[ωB97X-D3(BJ)] gaseous Cr(CO)5(PF3)⁺, doublet, cation of: pentacarbonyl(trifluorophosphine)chromium: ZPE = 1.428 eV
[ωB97X-D3(BJ)] gaseous MnCp(CO)2(PH3)⁺, doublet, cation of: dicarbonyl(cyclopentadienyl)(phosphine)manganese: ZPE = 3.579 eV
[ωB97X-D3(BJ)] gaseous Ti(OtBu)4⁺, doublet, cation of: tetrakis(tert-butoxo)titanium: ZPE = 13.757 eV
[ωB97X-D3(BJ)] gaseous Sc(allyl)3⁻, doublet, anion of: tris(allyl)scandium: ZPE = 5.547 eV
[ωB97X-D3(BJ)] gaseous Pd(OH)(Me-amd)⁺, doublet, cation of: (N,N'-dimethylacetamidinato)(hydroxo)palladium: ZPE = 3.926 eV
[ωB97X-D3(BJ)] gaseous Ti(SiH3)(NMe2)3⁺, doublet, rearranged, cation of: tris(dimethylamido)(silyl)titanium: ZPE = 7.494 eV
[ωB97X-D3(BJ)] gaseous Mo(vtms)(CO)5⁺, doublet, cation of: pentacarbonyl(vinyltrimethylsilane)molybdenum: ZPE = 5.392 eV
[ωB97X-D3(BJ)] gaseous AsMe2(NEt2), name: (diethylamino)dimethylarsine: ZPE = 5.849 eV
[ωB97X-D3(BJ)] gaseous ScEt2(OH)⁺, doublet, cation of: diethyl(hydroxo)scandium: ZPE = 3.754 eV
[ωB97X-D3(BJ)] gaseous VCp(OH)⁺, triplet, cation of: (cyclopentadienyl)(hydroxo)vanadium: ZPE = 2.660 eV
[ωB97X-D3(BJ)] gaseous AsMe2(OtBu)⁻, doublet, anion of: (tert-butoxy)dimethylarsine (remark: the ion is at best metastable): ZPE = 5.358 eV
[ωB97X-D3(BJ)] gaseous Ni(OH)(hfac)⁺, doublet, cation of: (hexafluoroacetylacetonato)(hydroxo)nickel (remark: a ground state's spin is unsure): ZPE = 2.157 eV
[ωB97X-D3(BJ)] gaseous MgCp(tBu), name: (tert-butyl)(cyclopentadienyl)magnesium: ZPE = 5.575 eV
[ωB97X-D3(BJ)] gaseous Cu(nacnac)(NCMe), name: (acetonitrile)(N,N'-dimethyl-2,4-pentanediiminato)copper: ZPE = 6.614 eV
[ωB97X-D3(BJ)] gaseous BMe2(dmae), name: (2-dimethylaminoethoxy)dimethylborane: ZPE = 6.178 eV
[ωB97X-D3(BJ)] gaseous Hf(iPr)(NMe2)3, name: tris(dimethylamido)(isopropyl)hafnium: ZPE = 9.203 eV
[ωB97X-D3(BJ)] gaseous MgCp(CF3)⁻, doublet, anion of: (cyclopentadienyl)(trifluoromethyl)magnesium: ZPE = 2.603 eV
[ωB97X-D3(BJ)] gaseous Fe(CO)3(thf), name: tricarbonyl(tetrahydrofuran)iron: ZPE = 3.904 eV
[ωB97X-D3(BJ)] gaseous AsMe2(OiPr), name: isopropoxydimethylarsine: ZPE = 4.718 eV
[ωB97X-D3(BJ)] gaseous Ge(hmds)(OH)⁺, doublet, cation of: (bis(trimethylsilyl)amido)(hydroxo)germanium: ZPE = 6.626 eV
[ωB97X-D3(BJ)] gaseous BMe2(NiPr2), name: (diisopropylamino)dimethylborane: ZPE = 7.529 eV
[ωB97X-D3(BJ)] gaseous PtHMe(cod)⁻, doublet, anion of: (1,5-cyclooctadiene)hydrido(methyl)platinum (remark: the ion is at best metastable): ZPE = 6.100 eV
[ωB97X-D3(BJ)] gaseous BCl2(iPr-amd)⁺, doublet, cation of: dichloro(N,N'-diisopropylacetamidinato)borane: ZPE = 6.878 eV
[ωB97X-D3(BJ)] gaseous Co(CO)(NO)(py)⁻, doublet, anion of: carbonyl(nitrosyl)(pyridine)cobalt: ZPE = 2.791 eV
[ωB97X-D3(BJ)] gaseous SiMe3(hfac)⁺, doublet, in loosely held pieces, cation of: (hexafluoroacetylacetonato)trimethylsilane: ZPE = 4.808 eV